Crystal; Symmetry; Theory; Result
AlVO4; P2/c, #13; r²SCAN; "hole effective mass at 8° from the normal to the bc plane 0.64 m_e; mh at 8° to [001] 1.0 m_e; effective mass of holes in the b direction 26 m_e"
Tl3CaCd2F9; P-3m1, #164; r²SCAN; "effective hole mass parallel to the ab plane 3.8 m_e; hole effective mass along the c axis 4.0 m_e"